DFT results

Calculations on BiAsS3 in P2_1 with r2SCAN+rVV10 yield a magnetization M of 0.00 Bohr magnetons per atom.

With r2SCAN+rVV10, we obtain for MoSiO5 in Pnma a ΔH_f of -2.44 eV atom⁻¹.

With DFT-HSE06, we obtain for YMn3O5 in P3m1 a theoretical lowest direct bandgap of 1.62 eV.

Calculations on Ni4Pd in I4/m (u: 6.6, j: 0.88, double counting: fixed, bands: pbesol, kelvin: 600) with PBEsol+DMFT at 600 K with U = 6.6 eV, J = 0.88 eV and a fixed double counting yield a magnetic-ion character at the poorer band edge in DMFT, set to 0 if gapless or if a wide band determines the gap of 0.00 %.

With DFT-r2SCAN, we obtain for SrSc2O2 in Pmmn a ΔH_f of -2.49 eV atom⁻¹.

Calculations on Be3WN4 in P6_3mc with DFT-r2SCAN yield a theoretical band gap of 3.53 eV.

With a photovoltaic cell's simulation (drift-diffusion, with HSE06's gap and AMSET on r2SCAN's bands), we obtain for Pb5HfO8 in P2/m (light: 450, lifetime: 1, gap: HSE06, bands: semilocal) a laser power converter efficiency at a wavelength of 450 nm of 52.7 %, a Voc (450 nm laser) of 2.02 V, a short-circuit responsivity under a 450 nm laser of 314 mA/W and a FF (laser, λ = 450 nm) of 83 %.

Calculations on K6CaPbSc4S12 in P-1 with DFT-HSE06 yield a theoretical band gap of 1.31 eV.